Calculated properties

[DFT (r2SCAN)] a regular C-C bond with added H near the interface of SiO2 on the polar faces of 4H-SiC (model 4), 1.1 Å into the 4H-SiC from interface 1, the Si face, (0001), of 4H-SiC against SiO2 (remark: one site in one model; the passivant doesn't stay bonded at the defect; the defect moves or rebonds away from this site; not checked against measurements): binding energy (positive if bound) relative to interstitial H 7.2 Å into the 4H-SiC (Fermi level at mid-gap of 4H-SiC) = 1.65 eV